Calculated properties

We ran r²SCAN on vacancy-assisted diffusion of substitutional Y on Ga sites in GaN (-3 charge state) (remark: this method missed its lab check) and found that its hopping barrier within the (0 0 1) plane is 2.50 eV.
We ran RPA+ on r2SCAN's orbitals on Al diffusing interstitially in orthorhombic Si₂N₂O (+1 charge state) (remark: this method missed its lab check) and found that its diffusion barrier along [0 0 1] is 0.61 eV.
We ran CCSD(T) embedded in RPA+ on B migration by the vacancy mechanism in SiC (4H, on C's site, paired with a vacancy of C, charge -1) (remark: The region's orbitals weren't clearly set apart from the rest in both structures, so the two regions may not be alike; The program warned of embedding_orbital_count_uncertain; this method missed its lab check) and found that its hopping barrier within the (0 0 1) plane is 4.15 eV.
When As migration by the vacancy mechanism in InP (zinc-blende, on P's site, paired with a vacancy of P, charge -1) is calculated with r²SCAN (remark: this method missed its lab check), the 3D migration barrier is 2.15 eV.
When vanadium diffusing interstitially in α-quartz SiO₂ [P3₂21, trigonal] (+2 charge state, unpaired electrons: 3) is calculated with r²SCAN, the migration energy barrier along the [0 0 1] direction is 0.46 eV and the upper-bound estimate of the three-dimensional migration energy barrier is 1.52 eV.
We ran r2SCAN+rVV10 on a learned potential's paths on Te diffusing interstitially in CdTe (path: the easiest) and found that its activation energy for migration is 0.10 eV.
We ran r²SCAN on Au diffusing interstitially in diamond-cubic C [Fd-3m, cubic] (-1 charge state) and found that its 3D migration barrier is 7.44 eV.
When Br diffusing interstitially in β-Si₃N₄ (+1 charge state) is calculated with HSE (remark: this method missed its lab check), the diffusion barrier along [0 0 1] is 0.40 eV.